Simulation summary

According to r2SCAN+rVV10, CaSc2HfTe6 (space group P-31m) has a B0 of 33 GPa.
According to r²SCAN, MgNbO3 (space group P-3c1) has a B0 of 183 GPa.
At the r²SCAN level, NaHf2Ta2Al13Si (space group No. 129) shows a B0 of 99 GPa.
According to r²SCAN, Mg2GaPN4 (space group No. 31) has a B0 of 171 GPa.
At the r2SCAN+rVV10 level, Sn3Te4 (space group R-3m) shows a B0 of 33 GPa.
According to r²SCAN, Mg6Ti2N (space group No. 164) has a B0 of 61 GPa.
At the r²SCAN level, Ti2BO (space group No. 187) shows a B0 of 225 GPa.
According to r²SCAN, Li2Si4O9 (space group No. 37) has a B0 of 64 GPa.
According to r²SCAN, ZnAlReO3N (space group No. 115) has a B0 of 228 GPa.
At the r²SCAN level, Rb2Sc6S9 (space group No. 162) shows a B0 of 40 GPa.
According to r²SCAN, NaMg6AlGe3O13(OH)F (space group P-1) has a B0 of 71 GPa.
According to r²SCAN, MgZr12C8O8 (space group No. 166) has a B0 of 124 GPa.
At the r2SCAN+rVV10 level, BaLa3SbTe3 (space group No. 186) shows a B0 of 50 GPa.
At the r²SCAN level, LiY2SbO6 (space group P21/c) shows a B0 of 111 GPa.
According to r2SCAN+rVV10, Tl3AgI4 (space group No. 59) has a B0 of 16 GPa.
According to r2SCAN+rVV10, NbAlSb (space group P4/nmm) has a B0 of 123 GPa.
At the r²SCAN level, Mg2Al6B2C5 (space group No. 167) shows a B0 of 154 GPa.
According to r²SCAN, TbHSe (space group No. 187) has a B0 of 89 GPa.
According to r²SCAN, TiSn2O6 (space group Pbcn) has a B0 of 210 GPa.
At the r2SCAN+rVV10 level, CsRh4Ge3 (space group No. 129) shows a B0 of 58 GPa.
At the r²SCAN level, orthorhombic CaHfO3 (space group Pnma) shows a B0 of 170 GPa.
According to r2SCAN+U, Ni5MnO6 (space group No. 151) has a B0 of 202 GPa.
According to r²SCAN, B9C3N8 (space group No. 115) has a B0 of 387 GPa.
At the r²SCAN level, Sc4Ir3Hg2 (space group No. 166) shows a B0 of 99 GPa.
According to r2SCAN+U, Mg4AlTi7O16 (space group No. 2) has a B0 of 167 GPa.
According to r²SCAN, RbZr4O2N3 (space group P63/mmc) has a B0 of 176 GPa.
At the r2SCAN+rVV10 level, ZrTe (space group No. 109) shows a B0 of 105 GPa.
At the r²SCAN level, ScCo2P2 (space group No. 139) shows a B0 of 177 GPa.
According to r²SCAN, Cd8Be3O11 (space group No. 9) has a B0 of 119 GPa.
At the r²SCAN level, GeSi7 (space group No. 121) shows a B0 of 94 GPa.
According to r2SCAN+rVV10, Cs2RbIn2AlSe6 (space group No. 5) has a B0 of 24 GPa.
At the r2SCAN+U+rVV10 level, LiCa2Mg12Ni4AlO20 (space group No. 8) shows a B0 of 169 GPa.